Simulation summary

With DFT-PBE, we obtain for monoclinic Mo$_3$NiTi$_2$ [Cm] (pressure: 6 GPa) a longest Mo–neighbour distance in the first coordination sphere of 3.013 Å and a volume change of -3.025 %. With DFT-r2SCAN, we obtain for orthorhombic MoN$_2$W [Pmma] (+1% [010] uniaxial strain) a longest Mo–neighbour distance in the first coordination sphere of 2.199 Å and an average strain perpendicular to the loading direction of -0.242 %. Calculations on ZrTi3Mo4Si8 [C2] (-1.5% uniaxial strain along [100]) with DFT-PBEsol yield a longest Mo–neighbour distance in the first coordination sphere of 2.982 Å and an average strain perpendicular to the loading direction of 0.580 %. Calculations on monoclinic Mo$_3$Se$_3$Te$_5$Zr [Pm] (+1.5% (001) biaxial strain) with PBE+D3(BJ) yield a longest Mo–neighbour distance in the first coordination sphere of 2.984 Å and a strain along the (001) plane normal of -1.785 %. With DFT-PBEsol, we obtain for orthorhombic MoPt$_2$Si$_3$ [Pmc2$_1$] (+2% (001) biaxial strain) a longest Mo–neighbour distance in the first coordination sphere of 2.964 Å and a strain along the (001) plane normal of -1.218 %. With rev-vdW-DF2, we obtain for PtMoS4 [P2/m] (at 1 GPa) a longest Mo–neighbour distance in the first coordination sphere of 2.431 Å and a volume change of -2.306 %. With DFT-r2SCAN, we obtain for orthorhombic Mo$_2$NbW$_3$ [Amm2] (+1.5% [010] uniaxial strain) a longest Mo–neighbour distance in the first coordination sphere of 2.788 Å and an average strain perpendicular to the loading direction of -0.423 %. With PBE+D3(BJ), we obtain for Mo3ReS8 [Pmm2] (+3% uniaxial strain along [100]) a longest Mo–neighbour distance in the first coordination sphere of 2.422 Å and an average strain perpendicular to the loading direction of -0.661 %. With PBE+D3(BJ), we obtain for monoclinic Mo$_2$NbS$_8$W [Cm] (pressure: 6 GPa) a longest Mo–neighbour distance in the first coordination sphere of 2.394 Å and a volume change of -7.826 %. With rev-vdW-DF2, we obtain for MoO$_3$-II [P2$_1$/m] (-0.5% [010] uniaxial strain) a longest Mo–neighbour distance in the first coordination sphere of 1.942 Å and an average strain perpendicular to the loading direction of 0.235 %. With DFT-PBE, we obtain for WMo [Cmme] a longest Mo–neighbour distance in the first coordination sphere of 2.747 Å. Calculations on monoclinic Co$_2$MoO$_8$W [P2] (-1.2% [100] uniaxial strain) with DFT-PBE yield a longest Mo–neighbour distance in the first coordination sphere of 2.161 Å and an average strain perpendicular to the loading direction of 0.380 %. Calculations on orthorhombic Mo$_3$S$_8$Ta [Imm2] (+4.5% (010) biaxial strain) with r²SCAN+D3(BJ) yield a longest Mo–neighbour distance in the first coordination sphere of 2.450 Å and a strain along the (010) plane normal of -1.324 %. With PBE+D3(BJ), we obtain for WMoS3Te [Imm2] (-2.25% biaxial strain in the (010) plane) a longest Mo–neighbour distance in the first coordination sphere of 2.403 Å and a strain along the (010) plane normal of 0.908 %. With rVV10, we obtain for WMoO6 [Pmc21] (-0.5% uniaxial strain along [010]) a longest Mo–neighbour distance in the first coordination sphere of 2.112 Å and an average strain perpendicular to the loading direction of 0.160 %. With DFT-PBEsol, we obtain for WMo3N4 [Fmm2] (+1.6% uniaxial strain along [010]) a longest Mo–neighbour distance in the first coordination sphere of 2.206 Å and an average strain perpendicular to the loading direction of -0.367 %. Calculations on monoclinic MoSi$_4$W [C2/m] (-1.5% (001) biaxial strain) with DFT-PBEsol yield a longest Mo–neighbour distance in the first coordination sphere of 2.597 Å and a strain along the (001) plane normal of 0.747 %. Calculations on HfNb2MoN4 [Cm] (+1.5% uniaxial strain along [001]) with DFT-PBE yield a longest Mo–neighbour distance in the first coordination sphere of 2.207 Å and an average strain perpendicular to the loading direction of -0.377 %. Calculations on monoclinic MoNbS$_6$W [Cm] (-1.5% (010) biaxial strain) with r²SCAN+D3(BJ) yield a longest Mo–neighbour distance in the first coordination sphere of 2.414 Å and a strain along the (010) plane normal of 0.459 %. Calculations on monoclinic As$_3$Mo$_4$P$_2$W [Cm] (-1% (010) biaxial strain) with DFT-PBE yield a longest Mo–neighbour distance in the first coordination sphere of 2.567 Å and a strain along the (010) plane normal of 0.921 %. With DFT-PBE, we obtain for orthorhombic MoN$_2$Ru [Cmc2$_1$] (+2% (001) biaxial strain) a longest Mo–neighbour distance in the first coordination sphere of 2.304 Å and a strain along the (001) plane normal of -2.174 %. Calculations on monoclinic Mo$_3$W$_5$ [P2] (pressure: 8 GPa) with DFT-r2SCAN yield a longest Mo–neighbour distance in the first coordination sphere of 2.722 Å and a volume change of -2.479 %. With PBE+D3(BJ), we obtain for TaMoS4 [Pm] (+2.4% biaxial strain in the (001) plane) a longest Mo–neighbour distance in the first coordination sphere of 2.437 Å and a strain along the (001) plane normal of -0.883 %. Calculations on Ta2WMo3C6 [Cm] (+4.5% uniaxial strain along [001]) with DFT-PBE yield a longest Mo–neighbour distance in the first coordination sphere of 2.517 Å and an average strain perpendicular to the loading direction of -1.089 %.